- HoIBr2 (C2/m): r2SCAN+rVV10 shifted to the HSE06 gap index of refraction at 589 nm for light polarized 27° from the c-axis 1.96, RI at 589 nm (vibration direction 44° from a) 2.02, refractive index n along [010] at λ = 589 nm 2.04
- cubic PuSb4O12 (Im-3): r2SCAN+U E_form -1.89 eV/atom
- elpasolite-type K2NaGaF6: r²SCAN 2p-projected electron count per F site in the occupied bands 5.7, F 2p-band center vs. VBM (occupied states) -1.05 eV
- tetragonal GdPaRu2 (P4/mmm): r²SCAN spectral reflectance R(λ) at 450 nm 54 %, spectral reflectance R(λ) at 550 nm 52 %, spectral reflectance R(λ) at 633 nm 51 %, spectral reflectance R(λ) at 650 nm 52 %
- hexagonal Tl3W2Cl9 (P6_3/mmc): HSE max abs(m) in W atomic spheres 1.59 μ_B
- tetragonal Ba2Zn4Ga3Si (P-4m2): r²SCAN E_form -0.34 eV/atom
- RbBeTiTe3 (P21/m): r2SCAN+rVV10 V_zz(Rb) 2.40 ×10²¹ V/m², EFG asymmetry (Rb) 0.91, magnitude of e²qQ/h at the Rb site 7.74 MHz, position of the highest-frequency peak in the rubidium NQR spectrum 4.37 MHz, V_zz(Be) -0.12 ×10²¹ V/m², EFG asymmetry (Be) 0.12
- monoclinic La2RhAuZn (P2_1/m): r²SCAN CIELAB lightness 75, redness (a*) 1, colour coordinate b* 0.00, chroma in the CIE L*a*b* colour space 1
- monoclinic Rb2Pa2NpSe6 (C2/m): r2SCAN+rVV10 m_h* along b 6.3 m₀, m_h at 3° to [100] 18 m₀
- orthorhombic Ta6VMn5 (Cmmm): r²SCAN μ_0M 0.11 T, spin polarization P at the Fermi energy -50 %
- monoclinic Na2InGaBr4 (P2/m): r2SCAN+rVV10 m* of holes at 8° from the normal to (001) 0.45 m₀, m_h* along b 3.9 m₀, m_h at 8° to [100] 4.2 m₀
- tetragonal LaRu2Sn2B (P4/mmm): r²SCAN density of states at the Fermi level 0.37 per eV per atom
- tetragonal NiRh9Ir2 (P4/mmm): r²SCAN absolute local spin moment on Ni including SOC 0.87 μ_B
- Sm-type elemental gadolinium: r²SCAN maximum spin moment within an atomic sphere 7.71 μ_B; vs observed: Gd (P63/mmc): ordered moment = 6.44 μB (single crystal, for Gd, local 4f moment by spin density integration, below saturation at unstated measurement temperature, excludes conduction electron polarization, polarized neutron diffraction)
- Bi4V2O11 (Cm): r²SCAN nearest-neighbour bond length d(V–O) 1.64 Å, nearest-neighbour bond length d(Bi–O) 2.19 Å
- cubic perovskite potassium cadmium trifluoride: r²SCAN theoretical energy gap 3.84 eV
- cubic Cs2SCl6 (Fm-3m): r2SCAN+rVV10 volume per atom 28.8 Å³ per atom
- Ce3Sn5 (Cmcm): r²SCAN Ce 5d PDOS at E_F (states/eV/Ce atom) 0.64, Ce 4f PDOS at E_F (states/eV/Ce atom) 0.74, Sn 5s PDOS at E_F (states/eV/Sn atom) 0.071, Sn 5p PDOS at E_F (states/eV/Sn atom) 0.36
- cubic Rb2LaPuO6 (Fm-3m): r²SCAN theoretical E_g^dir 2.10 eV, theoretical E_g^SOC 1.51 eV
- Y2GeO5 (P21/c): r²SCAN average Y Bader charge 2.27 e, average Ge Bader charge 2.44 e, average O Bader charge -1.39 e
- orthorhombic BiZrO4 (Cmmm): r²SCAN plasma frequency ω_p 2.34 eV, root-mean-square Fermi velocity 3.52 ×10⁵ m/s, figure of merit ρ_0λ 32.3 ×10⁻¹⁶ Ω m², lowest Drude plasma frequency 0.98 eV, largest intraband plasma frequency 2.81 eV, resistivity × MFP along the best axis 22.4 ×10⁻¹⁶ Ω m²
- monoclinic TiW4Cr (C2/m): r²SCAN unscreened free-electron (Drude) plasma energy 5.28 eV, lowest bare plasma energy over all polarisations 5.09 eV, energy of the lowest plasmon mode 16.06 eV, solar absorptance of an opaque sample 37 %, luminous transmittance T_lum for a 10 nm thin film 16 %, bandwidth of hyperbolic dispersion 0.00 eV
- rhombohedral SrAu6Al (R-3m): r²SCAN CIELAB lightness 85, redness (a*) -1, colour coordinate b* 4, chroma in the CIE L*a*b* colour space 4
- orthorhombic Ca8Rh3Pt2 (Cmmm): r²SCAN CIELAB lightness 78, redness (a*) 0.00, colour coordinate b* 10, chroma in the CIE L*a*b* colour space 10
- tetragonal La2MgAg4Al3 (P-4m2): r²SCAN La magnetic moment 0.04 μ_B
- Y2PdCu3 (Fmmm): r²SCAN interband contribution to ε_2 at 3 eV 11, interband contribution to ε_2 at 5 eV 4.7
- tetragonal Ba2ScZn3Sn4 (P-4m2): r²SCAN E_form -0.53 eV/atom
- tetragonal Fr3MnF6 (I4/mmm): r2SCAN+U μ_0M 0.21 T
- rhombohedral Y2CTe (R-3m): r²SCAN solar absorptance of an opaque sample 65 %, luminous transmittance T_lum for a 10 nm thin film 40 %, bandwidth of hyperbolic dispersion 0.00 eV, mean imaginary dielectric constant ε₂ due to interband transitions at wavelengths of 800 to 2500 nm 4.8
- orthorhombic VNiP2 (Pnma): r²SCAN ρλ product along the least favorable axis 32.1 ×10⁻¹⁶ Ω m²
- monoclinic Ba2Bi2O2Te3 (C2/m): r2SCAN with spin–orbit coupling valence-band spin splitting 0.00 meV, valence-band spin-splitting coefficient α 0.00 eV Å, energy separation of the spin-split conduction bands 0.00 meV, spin-splitting parameter α of the conduction band 0.00 eV Å
- monoclinic magnesium indate (MgIn2O4) (Cm): r2SCAN shifted to the HSE06 gap RI at 589 nm (vibration direction 47° from a) 1.95, index of refraction at 589 nm for light polarized 39° from the c-axis 1.97, refractive index n along [010] at λ = 589 nm 1.99